1. SrCaMg2Si2 in P4mm: HSE06 hybrid DFT calculated minimum direct band gap 0.32 eV
2. LaCrO3 in Pnma: HSE06 hybrid DFT calculated minimum direct band gap 4.44 eV, density 6.79 g/cm^3, ΔE vs. competing phases -108 meV/atom [experimental value: band gap = 3.21 eV (powder), density = 6.74 g/cm³ (perovskite)]
3. sulfur dioxide (SO2) in Aea2: HSE06 hybrid DFT calculated minimum direct band gap 4.87 eV
4. LiLa2TaO6 in P21/c: HSE06 hybrid DFT calculated minimum direct band gap 5.64 eV